[HSE06 ΔSCF on r2SCAN+rVV10 geometries] amorphous HfO2 with 6.7 OH groups/nm², surface Hf atom (bonded to 6 O, and to N of the adsorbate; 3.0 Å below the adsorbate-free surface's top heavy atom) beside the adsorbed product of the step O-H* + Hf(NMe2)4 → O-Hf(NMe2)3* + HNMe2, at a coverage of 0.84/nm² (remark: its lab check passed, but had no case like this; one small patch, and a learned potential made the glass; its calibration, in a metal, may not carry over; the product may have lower forms; less sure for a transition metal in a compound): core-level Hf 4f7/2 binding energy (from the vacuum level of the adsorbate-free surface, calibrated to one measured line) = 21.06 eV
[HSE06 (relaxed in HSE06) + transition-state theory with r2SCAN prefactors] H at an interstitial site in amorphous In-Zn oxide (In:Zn = 1:2 at. ratio), simulation cell of 156 atoms, sample ID 7 (remark: a learned potential made the glass; the activation energy is too high, to judge by measurements; a lower path may be missing): log10 of the defect's diffusivity in cm²/s (charge +1, at 100 °C) = -17.3, log10 of the defect's diffusivity in cm²/s (charge +1, at 200 °C) = -13.9, log10 of the defect's diffusivity in cm²/s (charge +1, at 300 °C) = -11.6, log10 of the defect's diffusivity in cm²/s (charge +1, at 400 °C) = -10.0
[DFT (r2SCAN)] amorphous Ga2O3, O atom (bonded to 3 Ga; to 4 Ga without the defect; 3.20 Å from the defect) at interstitial H (charge -1; as a hydroxyl; nearest metals Ga at 2.0 Å, Ga at 2.5 Å, Ga at 2.5 Å, Ga at 3.1 Å and Ga at 3.7 Å) (remark: such values missed their lab check; a learned potential made the glass; metals trap two of the electrons, and in HSE06 such forms are almost never as stable as charge +1): quadrupole coupling C_Q of ¹⁷O = 3.65 MHz, field-gradient asymmetry η = 0.34
[rev-vdW-DF2//r2SCAN+rVV10] H-Ge(100) surface (2×1, 1 H on each dimer atom), etch step (*Ge)2(*GeH)GeF + HF(g) + NH3(g) → (*Ge)(*GeH)GeF2 + *GeH + NH3(g) (HF breaking the Ge-Ge back bond, with NH3 as the proton's relay), A_cell = 1.28 nm² (remark: r2SCAN+rVV10 missed its lab check on barriers; a higher saddle may lie on the way; the saddle covers only a later part of the step; the saddle covers only part of the step): reverse barrier (from the adsorbed products) = 0.49 eV
[r2SCAN+rVV10] a shorted capacitor of tetragonal (P4mm) BaTiO3 (001) between RuO2-ended SrRuO3(001) electrodes, 21 cation planes thick, ending in BaO, cubic perovskite SrRuO3 strained to fit the film, abrupt single-domain model, at the interface that the polarization points away from (remark: not checked against measurements): areal density of contacts from the film's O to the electrode's Ru = 6.4 per nm², shortest length of contacts from the film's O to the electrode's Ru = 1.97 Å, mean length of contacts from the film's O to the electrode's Ru = 1.97 Å, areal density of contacts from the film's Ba to the electrode's O = 25.4 per nm², shortest length of contacts from the film's Ba to the electrode's O = 2.89 Å, mean length of contacts from the film's Ba to the electrode's O = 2.89 Å
[DFT-LDA] wurtzite GaN with Zn on 6.25% of the cation sites and compensating vacancies on 2.08% of the N sites, stress-free, one quasi-random Ga45Zn3N47 cell (remark: not checked against measurements): longitudinal sound speed along c at open circuit = 7.89 km/s
[HSE06 on r2SCAN geometries] amorphous InGaZnO4 quenched at 3 K/ps, O atom (bonded to 2 In and 2 Zn at 1.98 to 2.24 Å), defect-free, melt-quenched sample 2 (remark: such values missed their lab check; a learned potential made the glass): quadrupole coupling C_Q of ¹⁷O = -2.27 MHz
[RPBE//rev-vdW-DF2] surface reaction CCHCH2O* + O* ⟶ CCHCHO* + OH* on the Co(0001) slab: activation barrier from the separately adsorbed reactants = 1.16 eV